* simple cubic elemental bismuth: DFT-r2SCAN (remark: doubtful) mean Fermi velocity 17.61 10⁵ m/s
* intermetallic MnPt3 (#221), on the lattice of MnNi3: DFT-PBE transverse speed of sound in a polycrystal 3.327 km/s, elastic Debye temperature 495.9 K
* zirconium thallium carbide MAX phase, +3% biaxial strain in the (11-20) plane: PET-OMAD-S (machine-learned potential) volume 18.8 Å³/atom
* lead(II) zirconate (#38): DFT-r2SCAN formation energy -2.76 eV/atom